DFT results

At the r²SCAN level, Sr3Mn10O17 in R-3m shows a calculated k-mesh bandgap (can be wider than the actual bandgap, values under 0.1 eV given as 0) of 0.00 eV.